- As3In6P2Sb in P3m1, trigonal: HSEsol density of states within about 0.4 eV of the Fermi level 0.396 states/eV per atom
- Ca2GaPt4Zn3 in P-4m2, tetragonal: AM05 density of states within about 0.4 eV of the Fermi level 0.319 states/eV per atom
- C8Ta5VW2 in Cm, monoclinic, neutral point defect Vac_{C} (next to 2 Ta, 2 V and 2 W), 48-atom supercell: DFT (r2SCAN) density of states within about 0.4 eV of the Fermi level 0.372 states/eV per atom
- AgCa6Ga5 in Cmmm, orthorhombic, neutral point defect Ca_{i}, 36-atom supercell: DFT (PBEsol) density of states within about 0.4 eV of the Fermi level 0.504 states/eV per atom
- PtTe2Ti6 in P-62m, hexagonal, neutral point defect V_{Ti} (11-fold site), 27-atom supercell: DFT (PBEsol) density of states within about 0.4 eV of the Fermi level 0.913 states/eV per atom
- enargite (AsCu3S4), point defect N_{S} (site 2 of 3), sublattice concentration 1/16: DFT (PBEsol) density of states within about 0.4 eV of the Fermi level 0.311 states/eV per atom
- AgMnO2 in C2/m, monoclinic, neutral point defect V_{Mn}, 36-atom supercell: DFT (PBEsol) (remark: not the ground state; doubtful: the moment doesn't fit the electron count, so bands are partly filled on this k-mesh) density of states within about 0.4 eV of the Fermi level 0.310 states/eV per atom, spin polarisation near the Fermi level -15.80 %, net spin moment of the cell 27.28 μB, largest spin moment on one atom 3.270 μB
- CaGaRh2Si in I4mm, tetragonal, point defect Zn_{Si}, sublattice concentration 1/5: BLYP density of states within about 0.4 eV of the Fermi level 0.408 states/eV per atom
- HfS2Se2Ta in P2/m, monoclinic: DFT-LDA density of states within about 0.4 eV of the Fermi level 0.387 states/eV per atom
- Ag2Au3Cu3In6Sn2 in Fmm2, orthorhombic: optB88-vdW density of states within about 0.4 eV of the Fermi level 0.316 states/eV per atom
- N8Y5Zr3 in R-3m, rhombohedral, point defect Bi_{Zr}, sublattice concentration 1/6: DFT (r2SCAN) density of states within about 0.4 eV of the Fermi level 0.182 states/eV per atom
- beta-CuPd, point defect Hf_{Cu}, sublattice concentration 1/16: DFT (r2SCAN) density of states within about 0.4 eV of the Fermi level 0.423 states/eV per atom
- Cu3Pt in Pm-3m, cubic, vanadium on the Pt site, sublattice concentration 1/8: hybrid DFT (HSE06) density of states within about 0.4 eV of the Fermi level 0.246 states/eV per atom, spin polarisation near the Fermi level -3.33 %, largest spin moment on one atom 2.433 μB
- FeNb2 in I4/mmm, tetragonal, neutral point defect V_{Fe}, 27-atom supercell: DFT (PBEsol) density of states within about 0.4 eV of the Fermi level 0.985 states/eV per atom, spin polarisation near the Fermi level 19.07 %, net spin moment of the cell 4.433 μB, largest spin moment on one atom 1.202 μB
- Mg4NiZn in Fmmm, Ag substituting for Mg (site 2 of 2), 1 in 16: GAM density of states within about 0.4 eV of the Fermi level 0.415 states/eV per atom
- AuNi4Sc in F-43m, cubic: HSEsol density of states within about 0.4 eV of the Fermi level 0.515 states/eV per atom
- FeIrO4 in I41md, Mn substituting for Fe, 1 in 4: MGGAC (remark: doubtful) density of states within about 0.4 eV of the Fermi level 0.288 states/eV per atom, spin polarisation near the Fermi level 10.94 %, net spin moment of the cell 1.623 μB, largest spin moment on one atom 4.025 μB
- CoPtGe4 in R-3m, Ga substituting for Pt, 1 in 4: hybrid DFT (HSE06) density of states within about 0.4 eV of the Fermi level 0.282 states/eV per atom
- Co3Fe5Pt8 in Pm, monoclinic: SOGGA11 density of states within about 0.4 eV of the Fermi level 0.961 states/eV per atom, spin polarisation near the Fermi level -42.35 %, largest spin moment on one atom 2.940 μB
- IrSiTa in Pnma, orthorhombic: OFR2 density of states within about 0.4 eV of the Fermi level 0.302 states/eV per atom
- Zr8Si in I4/mmm: optB88-vdW density of states within about 0.4 eV of the Fermi level 1.151 states/eV per atom
- N4TaW3 in Pmm2, orthorhombic, point defect Mo_{W} (site 2 of 3), sublattice concentration 1/12: r2SCAN+D3(BJ)+SOC density of states within about 0.4 eV of the Fermi level 0.442 states/eV per atom
- Mg3PtGa3Ge2 in P-62m, As substituting for Ge, 8.33% As: vdW-DF-C09 (remark: doubtful) density of states within about 0.4 eV of the Fermi level 0.225 states/eV per atom
- NbPdSi in Pnma, orthorhombic, point defect Co_{Pd}, sublattice concentration 1/8: HSE12 density of states within about 0.4 eV of the Fermi level 0.339 states/eV per atom